Calculated properties

a mean-field microkinetic model on r²SCAN+rVV10//rev-vdW-DF2 (worse than guessing on published processes) predicts that thermal ALD of MoSi2 on Mo/Si-terminated tetragonal MoSi2(110) from MoH2Cp2, then SiH4 (doses: 10 Pa for 2 s then 100 Pa for 10 s, with 5 s purges) (remark: this model missed its lab check; the precursor already loosens a ligand as it lands; the model has no sink for the precursor's carbon, so any that stays limits growth; no growth of MoSi2, with solid C favoured; that may be false, as this functional puts deposition too far uphill) has a net Mo loading per cycle at T = 300 °C of 0.00 atoms/nm², a net Si loading per cycle at T = 300 °C of 0.00 atoms/nm², a net Mo loading per cycle at T = 400 °C of 0.0055 atoms/nm² and a net Si loading per cycle at T = 400 °C of 0.011 atoms/nm².